First-principles data

Within r²SCAN shifted to the HSE06 gap, CsH3P2O6 (space group P-1) is found to have a refractive index at long wavelengths of 1.57, an electronic permittivity of 2.46, a refractive index at 589 nm of 1.58, a birefringence at long wavelengths of 0.031, a birefringence at 589 nm of 0.031 and a Abbe number of 63. AuTe2I (space group Pmma) was studied in r²SCAN+rVV10, where its elastic constant (C11) equals 43.9 GPa, its elastic constant (C12) equals 25.4 GPa, its elastic constant (C13) equals 29.6 GPa, its elastic constant (C22) equals 97.3 GPa, its elastic constant (C23) equals 30.7 GPa and its elastic constant (C33) equals 57.0 GPa. Within DFT (r2SCAN), Fe3NiSb12 (space group R-3) is found to have a states at the Fermi level of 0.091 per eV per atom. Within DFT (r2SCAN), Zn2InTaN4 (space group Pmn2_1) is found to have a quadrupole coupling size (In) of 90.8 MHz, a highest NQR line (In) of 14.9 MHz, a field gradient Vzz (Ta) of -2.68 ×10²¹ V/m², a field gradient's asymmetry (Ta) of 0.89, a quadrupole coupling size (Ta) of 205 MHz and a highest NQR line (Ta) of 40.3 MHz. Ba4SrInAl5 (space group P-6m2) was studied in DFT (r2SCAN), where its formation energy equals -0.36 eV/atom. Within DFT (r2SCAN), TiNbRu (space group Cmcm) is found to have a resistivity times mean free path along worst axis of 24.5 ×10⁻¹⁶ Ω m². Within hybrid DFT (HSE06), CuC2O4·3H2O (space group Pcca) is found to have a sizes of the largest moments within atomic spheres (Cu) of 0.80 μB. MnPd3O6 (space group Cmmm) was studied in hybrid DFT (HSE06), where its calculated least direct gap equals 1.03 eV. Within DFT (r2SCAN), Ti5VN6 (space group C2/m) (remark: metallic, and in good metals electrons carry most of the heat) is found to have a bulk over shear modulus of 1.45, a longitudinal sound speed of 9.98 km/s, a transverse sound speed of 5.98 km/s, a mean sound speed of 6.62 km/s, a Debye temperature of 933 K and a minimum lattice thermal conductivity of 2.7 W/(m K). Within r²SCAN+U, Co3OF5 (space group P-1) is found to have an electron mass (at 6° from the normal to the ab plane) of 5.0 m_e and an electron mass (at 7° from a) of 14 m_e. Within DFT (r2SCAN), Fe5Ir7 (space group Cmmm) is found to have an elastic constant (C44) of 184 GPa, an elastic constant (C55) of 158 GPa and an elastic constant (C66) of 83.5 GPa. Within DFT (r2SCAN), Gd11Y5O24 (space group C2) is found to have an elastic constant (C11) of 228 GPa, an elastic constant (C12) of 109 GPa, an elastic constant (C13) of 92.0 GPa, an elastic constant (C22) of 210 GPa, an elastic constant (C23) of 110 GPa and an elastic constant (C33) of 229 GPa. Within DFT (r2SCAN), LiAu3Sn4 (space group P63mc) is found to have a permittivity at 633 nm (ε1) of -16 and a permittivity at 633 nm (ε2) of 30. Ca2ZrSnO6 (space group R3) was studied in DFT (r2SCAN), where its calculated least direct gap equals 4.92 eV and its calculated band gap with spin-orbit coupling equals 4.91 eV. Within DFT (r2SCAN), MgAg8Al2 (space group C2/m) is found to have an absorption of a small sphere in water (400 to 700 nm) of 21 μm²/μm³ and an absorption of a small sphere in water (700 to 1350 nm) of 2.0 μm²/μm³. C3H5N5O6 (space group P-1) was studied in r²SCAN+rVV10, where its bulk over shear modulus equals 2.66, its longitudinal sound speed equals 4.05 km/s, its transverse sound speed equals 2.03 km/s, its mean sound speed equals 2.28 km/s, its Debye temperature equals 321 K and its minimum lattice thermal conductivity equals 1.0 W/(m K).